Computed values

Ca2NbMoO6 (space group C2/m), (11-1) surface, ending in CaO over CaO, from the bulk band edges
functional: HSE06
VBM depth below vacuum: 2.86 eV

aluminum nitride (AlN) (space group P4_2/mnm), (110) surface, top layer half a plane of Al2N2, then AlN
functional: r2SCAN
energy of occupied surface states above the valence band maximum: 0.56 eV
energy of the lowest unoccupied surface state below the CBM: 0.80 eV
direction-averaged surface stress (tensile positive): -1.1 N/m

InSbS3 (space group Pnma), S_In, at the chemical potential limit most favorable to the defect
functional: r2SCAN+rVV10 with HSE06 band edges
E_form (EF at midgap): 1.19 eV

Cu5Sc5O13 (space group P1), (100) surface, top layer Cu, then O
functional: r2SCAN
workfunction: 5.13 eV

Sr2TiO(PO4)2 (space group Cc), N_O, crystallographic site 4a located at 0.38, 0.13, 0.29
functional: r2SCAN with HSE06 band edges
zero-phonon line energy E_ZPL for capture of an electron by the defect with charge 0: 2.66 eV
lattice relaxation energy for electron capture by the 0 charge state: 1.44 eV
average phonon energy for electron capture in charge state 0: 71 meV
lower bound on the Huang–Rhys factor S for electron capture in charge state 0: 20.2
classical barrier height Eb for radiationless electron capture at defect charge 0: 0.25 eV
PL peak position for radiative electron capture by the 0 charge state: 1.21 eV

YAgSi (space group P-62m), (0001) surface, ending in Y3Si over Ag3Si2
functional: r2SCAN
workfunction: 3.68 eV

Nb0.5Ta1.5Se3 (space group P2_1/m), random alloy
functional: r2SCAN
alloy mixing energy E_mix: -8.9 meV atom⁻¹
solid-solution interaction parameter W: -0.119 eV per shared site
theoretical density: 8.97 g cm⁻³
relative excess volume V^E/V_Vegard: 0.6 %

CsNdTe2 (space group R-3m), (0001) surface, top layer half a plane of Cs, then Te
functional: r2SCAN+rVV10
surface formation energy: 0.44 J/m2

Cu2ZnSi0.25Ge0.75S4 (space group Pmn2_1), random alloy
functional: HSE06
calculated bandgap energy: 1.93 eV

GeVTe3 (space group P-1), (001) surface, top layer 3 Te, then Ge
functional: r2SCAN+rVV10
local moment on the vanadium atoms nearest the surface: 2.00 Bohr magnetons

AgBiSCl2 (space group Cmcm), S_Cl
functional: r2SCAN with HSE06 band edges
no. of unpaired electrons for defect charge +1: 0.00
no. of unpaired electrons for defect charge 0: 1
no. of unpaired electrons for defect charge -1: 0.00

monoclinic yttrium oxide (space group C2/m), Vac_O, Wyck. 4i, x/a = 0.03, y/b = 0, z/c = 0.66
functional: r2SCAN with HSE06 band edges
remark: further charges may be stable
no. of unpaired electrons for defect charge +2: 0.00
no. of unpaired electrons for defect charge +1: 1
no. of unpaired electrons for defect charge 0: 0.00
no. of unpaired electrons for defect charge -1: 1
no. of unpaired electrons for defect charge -2: 0.00

lead phosphate (Pb3(PO4)2) (space group C2/c), (11-1) surface, top layer O, then PbO3, from the bulk band edges
functional: HSE06
VBM depth below vacuum: 7.50 eV

niobium monoxide (NbO) (space group Pm-3m), dilute C_O
functional: r2SCAN
solution energy E_sol at solute saturation: 1.19 eV
volume change of the host lattice: 2.2 Å³ per solute atom
strongest impurity–vacancy binding energy (vacancy on a neighbouring site): -0.16 eV

Mn2CoSn3 (space group Cmmm), (110) surface, ending in half a plane of MnSn over Sn
functional: r2SCAN
local moment on the manganese atoms nearest the surface: 3.79 Bohr magnetons
local moment on the cobalt atoms nearest the surface: 1.58 Bohr magnetons

Ga0.633Al0.367N (space group P6_3mc), random alloy
functional: HSE06
calculated band gap including spin-orbit coupling: 4.00 eV
calculated bowing parameter b of the energy gap: 0.35 eV